SnI2O6F2 (P21, no. 4)
functional: r2SCAN+rVV10
vibrational free energy at 50 K: 64 meV atom⁻¹
vibrational free energy at 100 K: 61 meV atom⁻¹
vibrational free energy at 200 K: 50 meV atom⁻¹
vibrational free energy at 298 K: 31 meV atom⁻¹
vibrational free energy at 600 K: -65 meV atom⁻¹
vibrational free energy at 1000 K: -247 meV atom⁻¹

Ag2GeTe3 (Cmc21, no. 36)
functional: r2SCAN+rVV10
vibrational free energy at 50 K: 18 meV atom⁻¹
vibrational free energy at 100 K: 9 meV atom⁻¹
vibrational free energy at 200 K: -23 meV atom⁻¹
vibrational free energy at 298 K: -67 meV atom⁻¹
vibrational free energy at 600 K: -245 meV atom⁻¹
vibrational free energy at 1000 K: -540 meV atom⁻¹